Relaxed structures from a DFT study of Co substituting for Sc at the coincidence interface of Al3Sc(111) with Ta-terminated WC-type TaN(0001)

They can include metastable forms and reference structures, such as a clean host or a free molecule. Learned potentials proposed many of the starting structures, and made any amorphous part.

A periodic cell (Al54CoN36Sc17Ta48, net moment 1.3 μB), relaxed in r2SCAN with the first 36 atoms held:
156
Lattice="8.6688 5.0049 0 -8.6688 5.0049 0 -2.8896 1.6683 25.4146" pbc="T T T"
N -4.333 2.505 21.137
N -1.443 2.498 21.141
N -8.674 5.012 21.141
N -5.771 5.012 21.141
N -2.895 5.012 21.141
N 0.008 5.012 21.141
N 2.885 5.012 21.141
N -7.223 7.51 21.137
N -4.333 7.503 21.141
N -1.443 7.51 21.137
N 1.446 7.503 21.141
N -2.881 10.017 21.141
Ta -5.78 3.341 22.597
Ta -2.886 3.341 22.597
Ta -0.001 3.341 22.597
Ta -10.112 5.842 22.645
Ta -7.223 5.839 22.597
Ta -4.333 5.842 22.645
Ta -1.443 5.839 22.597
Ta 1.446 5.842 22.645
Ta 4.336 5.839 22.597
Ta -5.775 8.346 22.597
Ta -2.89 8.346 22.597
Ta 0.004 8.346 22.597
Al -1.443 2.571 24.921
Al -8.611 4.975 24.921
Al -5.834 4.975 24.921
Al -2.831 4.975 24.921
Al -0.055 4.975 24.921
Al 2.948 4.975 24.921
Al -4.333 7.576 24.921
Al 1.446 7.576 24.921
Al -2.945 9.98 24.921
Sc -4.333 2.505 25.113
Sc -7.223 7.51 25.113
Sc -1.443 7.51 25.113
Al -2.907 1.682 1.995
Al 0.019 1.681 1.998
Sc -7.223 4.173 1.967
Al -4.333 4.15 1.995
Sc -1.444 4.173 1.967
Al 1.446 4.152 1.998
Sc 4.336 4.174 1.968
Al -5.795 6.687 1.998
Al -2.87 6.686 1.996
Al -0.017 6.687 1.995
Al 2.909 6.686 1.996
Al -1.444 9.156 1.996
Sc -4.332 2.505 4.352
Al -1.443 2.51 4.375
Sc 1.447 2.505 4.37
Al -8.662 5.006 4.376
Al -5.781 5.006 4.376
Al -2.884 5.006 4.373
Al -0.003 5.006 4.376
Al 2.896 5.006 4.376
Al 5.778 5.006 4.373
Al -4.332 7.515 4.375
Sc -1.443 7.511 4.352
Al 1.446 7.514 4.373
Sc -1.431 0.845 6.748
Al -5.78 3.339 6.736
Al -2.888 3.343 6.737
Al -1.445 5.843 6.736
Sc 1.447 5.829 6.748
Al 4.34 5.842 6.736
Sc -4.343 5.85 6.748
Al -2.887 8.348 6.736
Al 0.004 8.343 6.736
Al 0.005 3.338 6.764
Al 2.889 3.339 6.764
Al -7.222 5.847 6.763
Al -2.851 1.665 9.104
Al -4.344 4.212 9.105
Sc -1.469 4.192 9.115
Sc 4.365 4.192 9.115
Al -2.923 6.671 9.102
Al 0.026 6.65 9.104
Al 2.869 6.651 9.102
Al -1.431 9.217 9.105
Sc 1.447 9.15 9.116
Al 0.027 1.688 9.178
Al 1.448 4.145 9.181
Al -5.802 6.695 9.181
Co 1.44 2.496 11.231
Sc -4.331 2.508 11.366
Sc -1.443 7.512 11.366
Al -1.343 2.502 11.582
Al 0.055 4.926 11.583
Al 2.839 4.926 11.583
Al -2.841 4.983 11.582
Al 5.735 4.983 11.582
Al -8.623 5.098 11.582
Al -5.821 5.098 11.583
Al -4.431 7.508 11.582
Al 1.447 7.566 11.582
Ta -4.306 5.827 13.842
Ta 1.446 5.873 13.841
Ta -1.47 10.832 13.842
Ta -2.871 3.325 13.899
Ta 0.026 3.326 13.896
Ta -5.772 3.363 13.899
Ta -1.421 5.837 13.899
Ta 4.314 5.837 13.899
Ta -7.222 5.87 13.897
Ta -5.801 8.331 13.895
Ta -2.904 8.329 13.899
Ta -0.003 8.368 13.899
N -4.333 2.506 15.359
N -1.435 2.499 15.353
N -8.669 5.018 15.354
N -5.775 5.018 15.354
N -2.881 5.005 15.351
N 0.012 5.006 15.353
N 2.881 5.006 15.353
N -7.222 7.51 15.377
N -4.34 7.504 15.353
N -1.443 7.511 15.359
N 1.447 7.519 15.351
N -2.895 10.01 15.351
Ta -5.777 3.342 16.794
Ta -2.887 3.339 16.794
Ta 0.002 3.34 16.796
Ta -10.113 5.842 16.788
Ta -7.222 5.842 16.796
Ta -4.331 5.842 16.788
Ta -1.441 5.843 16.794
Ta 1.447 5.844 16.788
Ta 4.335 5.842 16.794
Ta -5.777 8.345 16.795
Ta -2.889 8.343 16.794
Ta 0.001 8.347 16.794
N -4.333 2.506 18.247
N -1.443 2.503 18.247
N -8.669 5.01 18.247
N -5.775 5.01 18.247
N -2.889 5.009 18.246
N 0.005 5.01 18.247
N 2.889 5.01 18.247
N -7.222 7.511 18.25
N -4.333 7.508 18.247
N -1.443 7.511 18.247
N 1.447 7.509 18.246
N -2.886 10.014 18.246
Ta -5.777 3.34 19.699
Ta -2.888 3.34 19.699
Ta 0.002 3.34 19.7
Ta -10.112 5.842 19.704
Ta -7.222 5.842 19.7
Ta -4.332 5.842 19.704
Ta -1.443 5.842 19.699
Ta 1.447 5.843 19.704
Ta 4.336 5.842 19.699
Ta -5.778 8.345 19.7
Ta -2.888 8.345 19.699
Ta 0.002 8.345 19.699

A periodic cell (Al54CoN36Sc17Ta48), relaxed in r2SCAN with the first 36 atoms held:
156
Lattice="8.6688 5.0049 0 -8.6688 5.0049 0 -2.8896 1.6683 25.4146" pbc="T T T"
N -4.333 2.505 21.137
N -1.443 2.498 21.141
N -8.674 5.012 21.141
N -5.771 5.012 21.141
N -2.895 5.012 21.141
N 0.008 5.012 21.141
N 2.885 5.012 21.141
N -7.223 7.51 21.137
N -4.333 7.503 21.141
N -1.443 7.51 21.137
N 1.446 7.503 21.141
N -2.881 10.017 21.141
Ta -5.78 3.341 22.597
Ta -2.886 3.341 22.597
Ta -0.001 3.341 22.597
Ta -10.112 5.842 22.645
Ta -7.223 5.839 22.597
Ta -4.333 5.842 22.645
Ta -1.443 5.839 22.597
Ta 1.446 5.842 22.645
Ta 4.336 5.839 22.597
Ta -5.775 8.346 22.597
Ta -2.89 8.346 22.597
Ta 0.004 8.346 22.597
Al -1.443 2.571 24.921
Al -8.611 4.975 24.921
Al -5.834 4.975 24.921
Al -2.831 4.975 24.921
Al -0.055 4.975 24.921
Al 2.948 4.975 24.921
Al -4.333 7.576 24.921
Al 1.446 7.576 24.921
Al -2.945 9.98 24.921
Sc -4.333 2.505 25.113
Sc -7.223 7.51 25.113
Sc -1.443 7.51 25.113
Sc -7.224 4.178 1.948
Sc 4.336 4.178 1.948
Al -2.908 1.689 1.977
Al 0.021 1.688 1.977
Al -4.333 4.156 1.977
Sc -1.443 4.178 1.962
Al 1.446 4.155 1.977
Al -5.799 6.692 1.972
Al -2.87 6.691 1.973
Al -0.017 6.692 1.972
Al 2.912 6.692 1.972
Al -1.444 9.158 1.973
Sc -4.339 2.517 4.316
Sc 1.453 2.517 4.316
Al -8.664 5.018 4.34
Al -5.787 5.011 4.342
Al -2.884 5.018 4.348
Al -0.001 5.018 4.348
Al 2.901 5.01 4.342
Al 5.778 5.018 4.34
Al -4.335 7.521 4.33
Sc -1.443 7.515 4.302
Al 1.449 7.52 4.33
Al -1.443 2.514 4.353
Al -5.774 3.364 6.71
Al -2.851 3.399 6.723
Al -0.033 3.399 6.724
Al 2.89 3.366 6.711
Al -1.442 5.83 6.742
Sc 7.227 5.826 6.721
Al -7.23 5.864 6.695
Sc -4.356 5.863 6.682
Sc 1.472 5.863 6.681
Al 4.347 5.863 6.696
Al -2.921 8.333 6.658
Al 0.036 8.333 6.658
Al -1.44 8.902 8.842
Al -2.929 1.88 8.931
Al 0.046 1.879 8.932
Sc -7.281 4.224 9.101
Al -4.299 4.217 9.069
Al 1.415 4.217 9.069
Sc 4.399 4.225 9.101
Al -2.884 6.57 9.063
Al 0.001 6.569 9.065
Al -5.742 6.696 9.062
Al 2.859 6.697 9.061
Co 7.226 5.71 10.208
Sc 1.431 2.458 11.344
Sc 4.354 7.463 11.343
Sc -1.442 7.608 11.338
Al -2.858 5.006 11.541
Al -0.026 5.006 11.541
Al -1.442 2.614 11.574
Al -5.776 4.972 11.577
Al 2.892 4.972 11.578
Al -4.344 7.528 11.578
Al 1.46 7.528 11.578
Al -8.51 4.926 11.679
Al 5.626 4.926 11.68
Ta -10.112 5.839 13.829
Ta -4.334 5.841 13.842
Ta 1.449 5.841 13.842
Ta -5.772 3.339 13.914
Ta -2.887 3.344 13.899
Ta 0.002 3.344 13.899
Ta -7.212 5.843 13.933
Ta -1.442 5.84 13.896
Ta 4.326 5.843 13.934
Ta -5.782 8.344 13.914
Ta -2.892 8.33 13.932
Ta 0.007 8.33 13.932
N -1.443 2.495 15.35
N -4.325 2.507 15.378
N -8.674 5.009 15.361
N -5.77 5.006 15.371
N -2.89 5.011 15.359
N 0.004 5.011 15.359
N 2.885 5.006 15.371
N -7.23 7.512 15.378
N -4.339 7.504 15.37
N -1.443 7.505 15.381
N 1.453 7.504 15.37
N -2.881 10.014 15.362
Ta -5.775 3.338 16.805
Ta -2.886 3.339 16.799
Ta 0 3.339 16.799
Ta -10.112 5.841 16.791
Ta -7.223 5.841 16.806
Ta -4.332 5.84 16.797
Ta -1.443 5.84 16.8
Ta 1.446 5.84 16.797
Ta 4.337 5.841 16.806
Ta -5.78 8.343 16.805
Ta -2.888 8.343 16.806
Ta 0.002 8.343 16.806
N -4.331 2.505 18.255
N -1.443 2.502 18.251
N -8.67 5.009 18.253
N -5.774 5.008 18.254
N -2.889 5.008 18.252
N 0.003 5.008 18.252
N 2.889 5.008 18.254
N -7.224 7.51 18.255
N -4.333 7.507 18.254
N -1.443 7.509 18.255
N 1.447 7.507 18.254
N -2.885 10.014 18.253
Ta -5.777 3.339 19.704
Ta -2.887 3.339 19.702
Ta 0.001 3.339 19.702
Ta -10.112 5.842 19.707
Ta -7.222 5.842 19.703
Ta -4.332 5.842 19.708
Ta -1.443 5.842 19.702
Ta 1.446 5.842 19.708
Ta 4.336 5.842 19.704
Ta -5.778 8.344 19.704
Ta -2.888 8.344 19.704
Ta 0.002 8.344 19.704
